Calculated properties

With PET-OMat-S+D3(BJ) (machine-learned potential), we obtain for In3GaSe2S2 (P3m1) a G_VRH of 15.86 GPa, a Young's modulus (Voigt–Reuss–Hill average) of 40.51 GPa, an elastic constant C11 of 74.04 GPa, an elastic constant C12 of 23.61 GPa, an elastic constant C13 of 12.51 GPa and an elastic constant C33 of 41.80 GPa.